Simulation summary

Compound & Symmetry & expt. & Functional & Remark & Result \\
\hline
monoclinic Mg$_{8}$Ir$_{2}$In & #12 & - & r²SCAN & - & Fermi-level DOS including spin-orbit effects 0.32 per eV per atom \\
hexagonal Mg$_{2}$Rh & #189 & - & r²SCAN & - & n(Rh 4d) per atom summed over filled states 9.0; DOS-weighted average of E − E$_{F}$ over occupied Rh 4d states -2.02 eV \\
orthorhombic V$_{3}$B$_{4}$ & #71 & density 5.44 g/cm³ (D7b, Mn3B4 type, X-ray density) & r²SCAN & - & modulus of rigidity (G) 249 GPa; Young's modulus 582 GPa; Poisson coefficient 0.17; mass density 5.51 g/cm³; hydrostatic bulk modulus 292 GPa; A^U 0.09 \\
tetragonal ZrPdSb$_{2}$ & #129 & - & r²SCAN & metallic, and in good metals electrons carry most of the heat & ratio of bulk to shear moduli (K/G) 2.68; longitudinal sound velocity v$_{L}$ 4.29 km/s; shear sound velocity 2.14 km/s; Debye-averaged speed of sound 2.40 km/s; Debye temperature 258 K; minimal lattice thermal conductivity (k$_{min}$) 0.62 W m-1 K-1 \\
monoclinic LiSiF$_{5}$ & #15 & - & r2SCAN shifted to the HSE06 gap & - & direct absorption onset at α = 1 μm⁻¹ 10.70 eV; theoretical excess of the optical onset over the energy gap 0.70 eV; direct absorption onset at α = 10 μm⁻¹ 11.25 eV; 589 nm absorption coefficient due to k-conserving transitions 0.00 per μm; maximum theoretical PV efficiency for a 0.5-micrometer-thick absorber (direct absorption only) 0.0 % \\
Ba3Pt2ZrO9 & P63/mmc & - & r²SCAN & - & r²SCAN bandgap excluding SOC 2.38 eV \\
orthorhombic ScPtGa & #62 & - & r²SCAN & - & average partial charge on scandium by Bader partitioning 1.65 e; average partial charge on platinum by Bader partitioning -1.83 e; average partial charge on gallium by Bader partitioning 0.18 e \\
orthorhombic Fe$_{2}$Al & #62 & - & r²SCAN & - & density of states at the Fermi energy 0.49 per eV per atom \\
tetragonal YCo$_{4}$Al$_{8}$ & #139 & - & r²SCAN & - & density of states at the Fermi energy 0.37 per eV per atom \\
orthorhombic SrAu$_{5}$Zn$_{2}$ & #71 & - & r²SCAN & - & mean atomic volume 20.1 Å³ per atom \\
YSc2Mg2 & Cmcm & - & r²SCAN & - & K$_{0}$ 48 GPa \\
orthorhombic RbPdUS$_{3}$ & #63 & - & HSE & - & theoretical direct band gap 1.28 eV \\